La$_{2}$GeCN$_{4}$F$_{2}$ in C2/m, monoclinic / vdW-DF-C09 (remark: doubtful: the cell and its end members may not have kept one structure) / E$_{mix}$ (ref. LaCN$_{2}$F and LaGeN$_{2}$F, both Cmcm) 38.70 meV atom⁻¹